First-principles data

At the mBEEF level, B2 NiGa (space group Pm-3m) shows a near-Fermi-level density of states (DOS, window half-width ≈ 0.4 eV) of 0.437 states/eV per atom. According to LAK, hcp Ru (space group P63/mmc) has a near-Fermi-level density of states (DOS, window half-width ≈ 0.4 eV) of 0.793 states/eV per atom. At the r2SCAN+SOC level, DyCuOSe (space group P4/nmm, tetragonal) shows a net spin moment of 1.23 μB per atom. At the GGA-PBEsol level, HfFeIr2Co2Al2 (space group P-4m2, tetragonal) shows a cell volume per atom of 13.5 Å³/atom.